C1 Hf1 N1 V1 in #160 by PBE => formation enthalpy -1.03 eV atom⁻¹